MVS predicts that Mn on the Co site (Mn_Co) in TaRuCoPt (space group Pmmm) (1 out of 8) has a density of electronic states g(E) within roughly 0.4 eV on either side of the Fermi level of 0.675 states/eV per atom, a spin polarisation in the vicinity of the Fermi level of -46.27 %, a net μ_spin per cell of 14.59 μ_B and a highest spin moment of any atom of 3.430 μ_B.
GGA-PBEsol gives a neutral Al vacancy (V_Al) in La2Au2Al (space group P4/mbm) (vs. pure elements, 30 atoms/cell) a formation energy of 1.42 eV.
rVV10 gives a sheet of zirconium tungstate (space group P-3m1) (number of layers: 1) an energy of cleavage of 0.54 J/m2.
r²SCAN+rVV10 gives Mn on the Zr site (Mn_Zr) (next to 4 Mo and 9 Zr) in Zr5Mo (space group P4/mmm) (1 out of 20) an energy of substitution of 0.19 eV.
GGA-PBEsol predicts that CaAu8Al4 (space group C2/m) has a density of electronic states g(E) within roughly 0.4 eV on either side of the Fermi level of 0.306 states/eV per atom.
LDA gives Sb on the S site (Sb_S) in Be2SSe (space group I-42d) (1 out of 8) (remark: doubtful: it includes the strain energy of another functional's geometry) an energy of substitution of 4.05 eV.
HSE06 predicts that a (101) film of Ra2TeH2 (about 8 Å thick (on the ordered crystal's own axes), with F for the outermost H) has a CBM depth below vacuum of 0.83 eV.
GW (G₀W₀@r²SCAN) predicts that In5Ga3P4As4 (space group Cm) has a computed bandgap of 1.01 eV.